| formula | space group | system | theory | remark | result |
|---|---|---|---|---|---|
| atomic N on Al(CH3)-precovered (5.5 nm⁻²) Al/Co-terminated CoAl(110) | - | slab cell with a surface area of 0.91 nm² | optB88-vdW//rev-vdW-DF2 | the same calculation in rev-vdW-DF2 missed its lab check on clean surfaces | formation energy referenced to gas-phase NH3 and H2 0.33 eV; adsorption energy difference from the bare surface (positive if weaker) 0.31 eV |
| Mo2C | Pbcn | N hopping between interstitial positions, at the energy minimum N displaces one C atom and sits on its lattice site | PBEsol on rescaled r2SCAN geometries | not checked against measurements; the lowest interstitial has a host atom off its site, which may take a high barrier to reach; in the undisturbed crystal it would dissolve less, bind to vacancies more strongly and perhaps move faster; reaching this path from the most stable site may cost more | classical migration barrier in the [001] direction (no zero-point correction) 1.72 eV; migration energy Em along [001] including r2SCAN ZPE 1.70 eV |
| amorphous In-Ga-Zn-O (In:Ga:Zn = 2:1:3) | - | Zn atom (bonded to 5 O; 3.46 Å from the defect) at an O vacancy (charge 0; the missing O was bonded to 2 In and 1 Zn; nearest metals Zn at 1.3 Å, In at 2.1 Å, In at 2.2 Å, Ga at 2.9 Å and Ga at 3.0 Å) | DFT (r2SCAN) | such values missed their lab check; a learned potential made the glass | nuclear quadrupole coupling constant C_Q of ⁶⁷Zn 17.0 MHz; electric field gradient asymmetry parameter 0.65 |
| SiH2CH3 adsorbed on Si-terminated tetragonal MoSi2(112) precovered with 3.6 (Cp) per nm² | - | slab cell with a surface area of 1.65 nm² | optB88-vdW//rev-vdW-DF2 | the same calculation in rev-vdW-DF2 missed its lab check on clean surfaces; the layer rearranges into a higher form than its reference, and a lower one may exist; the search may have missed a lower arrangement of the layer; the clean surface's cell may differ in width | adsorption energy difference from the bare surface (positive if weaker) 0.86 eV |
| hydrogen-passivated Si0.5Ge0.5(100)-2×1 surface with a single H bonded to every dimer atom | - | etch step H2O2(g) → H2O (near the surface, with no covalent bond to it) + O (on the site's neighbour Si and a further Si), with the surface's Si-Si parted (the first reaction of H2O2 near the Ge-Si back bond of (*Ge)(*Si)(*SiH)GeH), near the site: one Si that starts bonded to Si at 2.34, Si at 2.36, Si at 2.39 and Ge at 2.40 Å, 1.22 nm² cell | transition-state theory on RPBE//r2SCAN+rVV10 | r2SCAN+rVV10 missed its lab check on barriers; another bond may react more easily; one random arrangement of the alloy | log₁₀ of the barrier-crossing rate (s⁻¹ per free site) from the gas phase at 25 °C and 1 Torr -14.6; log₁₀ of the barrier-crossing rate (s⁻¹ per free site) from the gas phase at 250 °C and 1 Torr -7.4; log₁₀ of the barrier-crossing rate (s⁻¹ per free site) from the gas phase at 600 °C and 1 Torr -3.4 |
| NbN | Fm-3m | under a constant hydrostatic pressure of 4 GPa, in shear on (110) along [1-10], other stresses relaxed, stress and strain counted from the hydrostatic state | DFT (r2SCAN) | in r2SCAN the structure is unstable, or nearly so, even before it's strained | bond distance r_Nb–N (bond with the largest elongation, shear strain 17.5%) 2.456 Å; bond distance r_Nb–N (bond with the largest elongation, shear strain 21%) 2.517 Å |
| a-MgSiO3 | - | one Ne atom, most stable location in one simulation box, center-to-nearest-atom distance in undisturbed glass: 2.62 Å, shortest contact: Ne···O 2.71 Å | PBE0-D3(BJ) on r2SCAN+rVV10 geometries | not checked against measurements; a learned potential made the glass | insertion energy (from the gas phase, negative when bound) 0.11 eV |
| Hf(CpH)(NH2)Cl2 adsorbed on Hf/N-terminated HfN(100) | - | - | rev-vdW-DF2 | this method missed its lab check | E_f [Hf(s)/CH4(g)/HCl(g)/NH3(g)/H2(g) references] -2.18 eV |
| free-standing 4-cation-layer (0001) slab of hexagonal P-3m1 La2O3 | - | 1 × (3 O → 2 N) per face per 53 Å² cell, 2×2 surface cell, indices w.r.t. the 3.9 × 3.9 × 6.1 Å cell | r2SCAN+rVV10 | not checked against measurements | CN_eff (cation layer 1 from the surface, two-face average) 4.4; CN_eff (cation layer 2 from the surface, two-face average) 5.5 |
| otherwise clean GaAs(110) | - | reaction H* + H* → H2(g) (recombinative desorption) at two bonded surface atoms (In-H and As-H), 1.35 nm² cell | r2SCAN+rVV10 | this method missed its lab check on barriers; a higher saddle may lie on the way | energy barrier 1.44 eV; activation energy of the reverse reaction starting from the adsorbed products 1.54 eV |
| amorphous SiO2 with 4.1 Si-CH3 per nm² | - | C atom (in a molecule with no bond to the surface; bonded to 3 H and N; one of 8 alike) of intact adsorbed Zr(NMe2)4, coverage 0.69 per nm² | r2SCAN ΔSCF on r2SCAN+rVV10 geometries | not checked against measurements; one small patch, and a learned potential made the glass | C 1s chemical shift relative to C bonded to 3 H and N in gaseous tetrakis(dimethylamido)zirconium, averaged over 8 such atoms -0.72 eV; initial-state part of the C 1s shift (relative to C bonded to 3 H and N in gaseous Zr(NMe2)4, a mean over 8 such atoms) -0.20 eV; C 1s CLS, final-state part, vs. C bonded to 3 H and N in Zr(NMe2)4(g), 8-atom average of such atoms -0.52 eV |
| aqueous [Ba(H2SiO4)(H2O)8] complex | - | distorted capped square antiprismatic, singlet, ligand bound by 1 O, protonated at O ×2; ligand, in any protonation state: silicate | ωB97M-V/SMD//B3LYP-D4 with no outer waters | - | HOMO energy -9.367 eV; LUMO energy (may be a diffuse state) 0.320 eV; gas-to-solution transfer energy (continuum solvent model) -323.1 kJ/mol; dipole moment μ 28.28 D |
| β-ZrF4(100) with one added ZrF4 unit | - | reaction Zr(OiPr)4* → Zr(OiPr)4(g) at the added Zr atom (originally bonded to 6 F), 1.54 nm² cell | rev-vdW-DF2//r2SCAN+rVV10 | not checked against measurements; a state may be metastable | desorption energy of the volatile etch product 2.69 eV |
| adsorbed SiH3I on Si-terminated Mo5Si3(110) | - | - | detailed balance with unit sticking on optB88-vdW//rev-vdW-DF2 | the same calculation in rev-vdW-DF2 missed its lab check on binding energies; some starts fell apart, so it may be short-lived | log₁₀ of the desorption rate coefficient in s⁻¹ at 200 °C 3.2; log₁₀ of the desorption rate coefficient in s⁻¹ at 300 °C 5.5; log₁₀ of the desorption rate coefficient in s⁻¹ at 400 °C 7.1 |
| zinc-blende GaP | - | Hf on the Ga site, charge 0, spin 1/2, about D2 symmetry, nucleus: Ga with 4 P at 2.35 to 2.37 Å, 3.92 Å from the atom with the most spin, mean of 4 alike | PBEsol on HSE06 geometries | - | atomic spin population (Voronoi partitioning) 0.022 electrons |
| Mo | Im-3m | Ru-S pair (Ru on Mo's site and S on Mo's site), 108-site supercell, 3.00 Å apart, on lattice sites 2.73 Å apart, sharing no host neighbours | DFT (r2SCAN) | this method missed its lab check on indium's pairs in Cu and Ag | binding energy of the complex (positive if association is favoured) 0.375 eV |
| gas-phase protonolysis TS for MoI4 + (CH3)2NNH2 → Mo(CH3N(CH3)NH)I3 + HI | - | along the triplet reaction coordinate | ωB97X-D3(BJ) | - | r(Mo–I) for the bond being broken 4.35 Å; Mo-I Mayer bond order (breaking bond) 0.06; r(H–N) for the bond being broken 1.11 Å; H-N Mayer bond order (breaking bond) 0.65; forming Mo–N bond length 2.08 Å; Mayer bond order (MBO) of the Mo–N bond being formed 1.14 |
| Sr,Nb-codoped polar orthorhombic HfO2 (Pca2₁) with 6.25% Sr and 12.5% Nb on the cation sites | - | 0 GPa, one Hf26Nb4Sr2O64 quasirandom supercell, spatially uniform +P to −P switching, cross-plane oxygen motion through Pbcm | r2SCAN+rVV10 | - | V/N_cation at the transition state 32.86 Å^3; calculated band gap (at the transition state) 3.09 eV |
| clean (100) surface of TiN | - | N atom (in C12H29N3Ta; bonded to 2 C and Ta, and to Ti of the surface) of the adsorbed product of the step Ta(NtBu)(NEt2)3 → Ta(NtBu)(NEt2)2* + NEt2*, adsorbed at a surface density of 0.86 × 10¹⁴ per cm² | RPBE ΔSCF on r2SCAN+rVV10 geometries | not checked against measurements; the product may have lower forms; the hole is probably overscreened in this small cell | core-level N 1s binding-energy shift (relative to N bonded to 2 C and Ta in gaseous Ta(NtBu)(NEt2)3, after adding the adsorbate-free surface's work function) -0.97 eV |
| bare Al(111) | - | band of the skeletal bend at CH bonded to Al and two C (mixed with the skeletal bend at CH bonded to two C; one mode per cell) at the reacting site after the step RuCp2 → Ru(C5H5)* + C5H5*, 1.1 nm² cell | r2SCAN+rVV10 | not checked against measurements; the product may have lower forms | infrared intensity per cell for polarization perpendicular to the surface 1.5 km/mol |
| zinc-blende GaAs | - | vacancy–H complex (V_As–H_i), net magnetization 1 μB (q = +1), 0 μB (q = 0) | HISS | one charge is never the lowest (negative U); such values missed their lab check | vertical emission energy for radiative electron capture at charge state +1 0.33 eV; vertical hole photoionization energy of the defect in charge state +1 1.39 eV |
| Mo-site-doped 2H-MoSe2 (P63/mmc) with an atomic ratio Re/(Mo + Re) of 4.17% (6.7×10²⁰ cm⁻³) | - | layered bulk, neutral dopants in a periodic supercell, undoped r2SCAN+rVV10 lattice parameters, without SOC | LAK on r2SCAN+rVV10 geometries | the same calculation in HSE06 missed its lab check | c-axis electron conductivity mass of the pristine host under equivalent rigid-band n-type doping 0.606 mₑ; optical effective mass normal to c of the undoped host at the same electron density in the rigid-band approximation 0.727 mₑ |
| near-interface Ga dangling bond (3 × N back bonds) with SH added, SiO2 on polar Al0.25Ga0.75N faces | - | 0.6 Å from interface 1 on the Al0.25Ga0.75N side, metal-face Al0.25Ga0.75N(0001) in contact with SiO2 | hybrid DFT (HSE06) | one site in one model; the passivant also bonds to other atoms; the passivant doesn't stay bonded at the defect; the defect moves or rebonds away from this site; its depth differs with its charge; this method missed its lab check | isotropic 33S hyperfine parameter at the most spin-polarized atom in charge state +1 10.8 MHz |
| SiH2(NHtBu)2 adsorbed on bare Pt(111) | - | non-dissociative adsorption, θ = 0.60 nm⁻² | r2SCAN+rVV10 | at best metastable, as a reacted form is lower in r2SCAN+rVV10 | shortest interfacial H-Pt bond, adsorbate H to substrate Pt 2.04 Å; maximum change in C–H bond length upon adsorption 0.034 Å; maximum change in Si–N bond length upon adsorption 0.011 Å |
| amorphous indium zinc oxide with an atomic In:Zn ratio of 5:1 | - | O atom (bonded to 4 In at 2.11 to 2.35 Å), melt-quench model no. 3, without defects | r2SCAN with semicore states | such values missed their lab check; a learned potential made the glass | ¹⁷O QCC (C_Q) 2.76 MHz |
| Br-terminated Si(100)-(2×1) (one Br per dimer atom) | - | etch step (*Si)2(*SiBr)SiBr + H2O(g) + H2O(g) → (*Si)2(*SiBr)Si(OH) + HBr(g) + H2O(g) (H2O replacing Br, with a second H2O as the proton's relay), A_cell = 1.18 nm² | transition-state theory on rev-vdW-DF2//r2SCAN+rVV10 | r2SCAN+rVV10 missed its lab check on barriers; the products lie above the transition state | log₁₀ of the surface reaction rate constant k (s⁻¹) from the adsorbed state at 25 °C -0.6; log₁₀ of the surface reaction rate constant k (s⁻¹) from the adsorbed state at 250 °C 3.0; log₁₀ of the surface reaction rate constant k (s⁻¹) from the adsorbed state at 600 °C 4.7 |
| [Ni(C3H4N2)2(OH)(H2O)3]+ in water | - | octahedral, triplet, ligand bound by 2 ring N, protonated at ring N ×2; ligand, in any protonation state: imidazole | ωB97M-V/SMD//B3LYP-D4 with 12 explicit outer waters | - | total intrinsic atomic orbital (IAO) charge on the outer waters 0.10 e |
| a Ga vacancy near the interface of pseudomorphic Al0.5Ga0.5N on GaN(0001) | - | 6.2 Å into the GaN from interface 1, the Ga face, (0001), of GaN against Al0.5Ga0.5N, at a site bonded to 4 N | hybrid DFT (HSE06) | one site in one model; the defect moves or rebonds away from this site | total spin moment in charge state +2 1 Bohr magnetons; closest N–N distance across the vacancy at charge +2 1.43 Å; Hirshfeld spin population of the most spin-polarized atom, N, charge state +2 0.42 Bohr magnetons |
| MoO2Cl2/hydroxylated m-ZrO2(001), bridging OH density 7.5 nm⁻² | - | non-dissociative adsorption, θ = 0.93 nm⁻² | HSE06-D3//r2SCAN+rVV10 | not checked against measurements; partly dissociated, with a bond stretched by over 18%; distant slab atoms move, so it may depend on the cell's size | binding energy to the surface (negative if bound) -2.10 eV |
| amorphous indium gallium oxide with an atomic In:Ga ratio of 3:1 | - | O atom (bonded to 1 In and 2 Ga; 3.23 Å from the defect) at an O vacancy (charge +2; the missing O was bonded to 3 In; nearest metals In at 2.4 Å, In at 2.6 Å, In at 2.8 Å, In at 2.8 Å and Ga at 2.9 Å) | DFT (r2SCAN) | not checked against measurements; a learned potential made the glass; without the cell's charged background, about 0.2 eV higher per unit of positive charge; with the core hole its sign may differ | initial-state O 1s core-level binding energy shift relative to the O average in the defect-free film 0.52 eV; O 1s binding energy shift in the initial-state approximation, relative to the same atom without the defect -0.09 eV |
| a-Co50Ti50 | - | melt-and-quench model, FM starting guess for the moments | DFT (PBEsol) | a learned potential made the glass | mean local moment magnitude 0.00 Bohr magnetons; largest magnitude of a site magnetic moment 0.16 Bohr magnetons |
| alpha-Al2O3 | - | Zr–H complex (Zr_Al–H_i), charge -2, spin 1, about C3 symmetry, nucleus: Al with 6 O at 1.81 to 1.99 Å, 3.64 Å from the atom with the most spin, mean of 3 alike | DD-PBE0 on HSE06 geometries | the isotropic part lacks core polarization | ²⁷Al Fermi contact coupling A_iso 9.67 MHz; ²⁷Al anisotropic hyperfine constant b (A∥ = a + 2b) 0.56 MHz |